We ran r²SCAN+rVV10 on a substrate-free (0001) slab of 4 cation planes cut from hexagonal La2O3 (space group P-3m1) (p(2×2), on each face 1 O each exchanged for 2 F per 53 Å² cell, hkl on a = 3.9, b = 3.9, c = 6.1 Å) (remark: not checked against measurements; it may have no barrier to the lower form; only metastable) and found that its mean bond length of F bound to 3 cations (at the face with the lower vacuum level) is 2.56 Å, its mean Bader charge of F bound to 3 cations (at the face with the lower vacuum level) is -0.83 e, its mean bond length of O bound to 3 cations (at the face with the lower vacuum level) is 2.29 Å, its mean Bader charge of O bound to 3 cations (at the face with the lower vacuum level) is -1.33 e, its mean bond length of O bound to 4 cations (at the face with the lower vacuum level) is 2.40 Å and its mean Bader charge of O bound to 4 cations (at the face with the lower vacuum level) is -1.36 e.